With LDA (VWN), we obtain for GaTlSeTe (No. 160) a DOS near EF (about ±0.2 eV) of 0.138 states/eV per atom.

Calculations on Sn2CGe (No. 115) with DFT-PBEsol yield a DOS near EF (about ±0.2 eV) of 0.181 states/eV per atom, a mean magnitude of the group velocity on the Fermi surface of 3.770 10⁵ m/s, an isotropic shear modulus μ (Hill approximation) of 38.60 GPa, an isotropic Young's modulus in the Voigt–Reuss–Hill (VRH) scheme of 99.45 GPa, a second-order elastic constant C11 of 126.7 GPa and a second-order elastic constant C12 of 49.46 GPa.

Calculations on GaNi2Sb (No. 31) (-1.2% uniaxial deformation along [001]) with DFT-PBE yield a DOS near EF (about ±0.2 eV) of 0.313 states/eV per atom.

With DFT-PBE, we obtain for L10 GaTi (No. 123) (uniaxial ε_[001] = +2.4%, ε⊥ = 0) a DOS near EF (about ±0.2 eV) of 0.741 states/eV per atom, a mean magnitude of the group velocity on the Fermi surface of 4.105 10⁵ m/s, an energy relative to the unstrained structure of 4.438 meV atom⁻¹ and a uniaxial normal stress (compression negative) of 4.214 GPa.

Calculations on SnPtAu2 (No. 225) with DFT (LDA) yield a DOS near EF (about ±0.2 eV) of 0.446 states/eV per atom and a mean magnitude of the group velocity on the Fermi surface of 7.599 10⁵ m/s.

With MS2, we obtain for Co2PF (R-3m) a DOS near EF (about ±0.2 eV) of 0.655 states/eV per atom and a mean magnitude of the group velocity on the Fermi surface of 2.823 10⁵ m/s.

With DFT-r2SCAN, we obtain for Zr2HF (No. 115) a DOS near EF (about ±0.2 eV) of 0.460 states/eV per atom and a mean magnitude of the group velocity on the Fermi surface of 3.500 10⁵ m/s.

With LAK, we obtain for ZrMoS4 (No. 65) a DOS near EF (about ±0.2 eV) of 0.793 states/eV per atom.